DFT-PBEsol predicts that Sb2AlFeO6 [Pmm2, no. 25] (remark: not the ground state) has a density of 5.803 g cm⁻³, a mean nearest-neighbor separation of 1.911 Å, a lattice parameter a of 3.604 Å, a b-axis lattice constant of 7.191 Å, a unit-cell edge length c of 4.663 Å and a mean bond length between the Al site and its 5 nearest neighbours of 1.863 Å.
DFT (LDA) gives Sn4WS10 [P-3m1, no. 164] a mean density of states in a window of roughly ±0.4 eV centred on EF of 0.185 states/eV per atom.